Crystal & Symmetry & Case & Theory & Remark & Result \\
\hline
BaGa2HfO6 & R-3 & - & MACE-MPA-0+D3(BJ) (machine-learned potential) & - & formation energy -2.72 eV per atom \\
Mn2Au3 & I4/mmm & (001) biaxial strain, ε∥ = +3%, ε⊥ = 0 & rSCAN & - & DOS near EF (about ±0.2 eV) 0.387 states/eV per atom; spin polarisation near the Fermi level -23.62 %; highest spin moment of any atom 4.204 Bohr magnetons \\
TaCoTe5 & Cmcm & - & HSE06 & - & theoretical band gap 0.00 eV \\
PbHfS3 & R-3 & - & PBEsol & - & median of the optical transition energies 3.639 eV \\
C5H5NS3 & P-1 & - & HLE17 & - & theoretical direct band gap 2.057 eV \\
Cu2ZnZrSe3Te & Cm & - & HSE06 & - & theoretical direct band gap 1.427 eV \\
UAu2Si2 & P4/nmm & - & PBEsol & not the ground state & magnetic moment per atom 0.52 Bohr magnetons per atom \\
MgPd6In & P4/mmm & - & rev-vdW-DF2 & - & DOS near EF (about ±0.2 eV) 0.995 states/eV per atom \\
Sb4N6Se & Pnnm & 2 GPa & r²SCAN & - & theoretical band gap 0.00 eV \\
Cu2CdGeS2Te2 & Fmm2 & - & PET-MAD-S 1.6+D3(BJ) (machine-learned potential) & - & minimum optical phonon frequency ω_min at the Γ point (imaginary modes negative) 38.11 1/cm \\
GeGa4Se7 & P-3m1 & - & TASK & - & DOS near EF (about ±0.4 eV) 0.119 states/eV per atom \\
SrAg6Sn2 & P4/mmm & - & SCAN+rVV10 & - & DOS near EF (about ±0.2 eV) 0.277 states/eV per atom \\